When AlIn3Sc2N6 [C2/m, No. 12] is calculated with r2SCAN, the hole mass (harmonic mean over directions) is 0.480 m_e.
When ScNa2O6Br [R-3, No. 148] is calculated with SOGGA, the hole mass (harmonic mean over directions) is 3.304 m_e, the shear modulus (Hill average) is 73.38 GPa, the Young's modulus (Hill average) is 185.4 GPa, the elastic constant C11 is 244.3 GPa and the elastic constant C12 is 83.17 GPa.
When ordered In0.75Ga0.25Te0.5Se0.5 [Cm, No. 8] is calculated with HSE06+D3(BJ), the hole mass (harmonic mean over directions) is 0.234 m_e, the shear modulus (Hill average) is 16.89 GPa, the Young's modulus (Hill average) is 42.44 GPa and the Poisson's ratio (Hill average) is 0.257.
We ran LDA on P2Se5 [Fdd2, No. 43] and found that its hole mass (harmonic mean over directions) is 1.077 m_e.